crystal & case & theory & remark & effective electron correlation energy, U_eff, of the defect in charge state +1 [eV] \\
\hline
Ge vacancy near the SiO2/strained Si0.75Ge0.25(001) interface (in-plane lattice parameter of Si) & 4.7 Å from interface 2 on the Si0.75Ge0.25 side, at a site with 1 Ge and 3 Si nearest neighbours & TASK & one site in one model; a nearby site is lower; a lower state of another sort isn't counted; the same calculation in HSE06 missed its lab check & 0.36 \\